Simulation summary

formula	space group	functional	C11 [GPa]	C12 [GPa]	C13 [GPa]	C22 [GPa]	C23 [GPa]	C33 [GPa]
Ca5Ni4	C2/m, no. 12	r2SCAN meta-GGA	41.9	37.3	26.3	72.1	33.4	60.5
NiZn6	Cmcm	r2SCAN meta-GGA	167	67.5	79.4	146	79.7	139